DFT results

Within r2SCAN+rVV10, hexagonal Ti₂AlC(0001)/PbFCl-type LaSF(001) is found to have a minimum atom–atom distance between film and substrate of 2.34 Å and an interface dipole of 0.539 eV.

tetragonal Mn₂Au(001)/orthorhombic NiGe(001) was studied in r2SCAN+rVV10, where its W_sep equals 2.89 J m-2, its minimum atom–atom distance between film and substrate equals 2.36 Å and its contact potential difference Φ(Mn₂Au) − Φ(NiGe) equals -0.629 eV.